Computed values

Calculations on an O atom (bonded to 3 In and 1 Zn; 2.90 Å from the defect) at interstitial H (charge +1; as a hydroxyl; nearest metals Zn at 2.4 Å, In at 2.4 Å, Zn at 2.6 Å, Ga at 2.7 Å and Zn at 2.9 Å) in amorphous In-Ga-Zn oxide (In:Ga:Zn = 2:2:1) with HSE06 on r²SCAN geometries (remark: such values missed their lab check; a learned potential made the glass) yield an electric quadrupole coupling constant C_Q of the O-17 nucleus of -3.10 MHz.
With transition-state theory on r²SCAN-D4//PBE0-D3(BJ), we obtain for the gas-phase reaction Ti(OEt)4 + HF → TiF(OEt)3 + EtOH (remark: not checked against measurements; the reactants first form a complex; the barrier from the reactants' complex may be much higher) a base-10 logarithm of the per-molecule reaction rate in s⁻¹ at 200 °C and p(co-reactant) = 100 Pa of 6.2, a base-10 logarithm of the per-molecule reaction rate in s⁻¹ at 300 °C and p(co-reactant) = 100 Pa of 5.5 and a base-10 logarithm of the per-molecule reaction rate in s⁻¹ at 400 °C and p(co-reactant) = 100 Pa of 5.0.
Calculations on the dissociative (e,2e) reaction of gas-phase AlF(NH2)2 leading to neutral Al(NH2)2 and the F⁺ ion with PBE0-D3(BJ)//ωB97X-D3(BJ) (remark: not checked against measurements) yield a 0 K thermochemical threshold energy of 24.04 eV.
Calculations on CCHCHCHC* on γ-TiAl(110) with Al termination with rev-vdW-DF2 yield a net Bader charge of the adsorbate of -3.61 e, a work function shift on adsorption at 1 adsorbate per 1.37 nm² of -0.22 eV and a harmonic ν_max of the adsorbate of 3063 cm-1.
With a collision-limit estimate on r²SCAN-D4//PBE0-D3(BJ), we obtain for the gas-phase reaction SnF4(py) → SnF4 + pyridine (py: pyridine) (remark: not checked against measurements) a log10 of the upper limit to the high-pressure-limit rate constant (s⁻¹) at 200 °C of 3.6, a log10 of the upper limit to the high-pressure-limit rate constant (s⁻¹) at 300 °C of 6.1 and a log10 of the upper limit to the high-pressure-limit rate constant (s⁻¹) at 400 °C of 7.8.
Calculations on the reaction [C2H3O2]* + Hf(NMe2)4 → NMe2* + [C2H3O2]Hf(NMe2)3 (Hf(NMe2)4 = tetrakis(dimethylamido)hafnium) at a full inhibitor layer of acetic acid (bound by AcOH + OH* → C2H3O2* + H2O; 3.4 per nm²) on a-WO3 surface (4.1 OH nm⁻²) representing the native oxide of tungsten (1.46 nm² cell) with rev-vdW-DF2//r²SCAN+rVV10 (remark: not checked against measurements; may be too low, as electrons probably enter the slab's coarsely sampled conduction band; one patch of a glass that a learned potential made) yield a ΔEr for forming the adsorbed products from the non-interacting reactants of -1.89 eV and a reaction energy from the separated reactants to the separated products of -0.88 eV.
Calculations on SiMe3F adsorbed on fluorinated monoclinic HfO2(-111), with 18.3 F per nm² (coverage 0.76 per nm², intact) with r²SCAN+rVV10 (remark: the surface is metastable, as it has a lower form; a bond of the surface opens) yield an adsorption-induced deformation energy of the surface of 0.46 eV, a ΔE_def of the adsorbate of 0.15 eV, an interaction term of the adsorption energy, with adsorbate and surface in their deformed geometries of -1.74 eV and an E_ads,nl (nonlocal dispersion part of the adsorption energy) of -0.40 eV.
Calculations on HfBr4 adsorbed on bare Cu(111) (coverage 1.14 per nm², intact) with rev-vdW-DF2 yield a shortest adsorbate–surface Hf–Cu distance of 2.45 Å.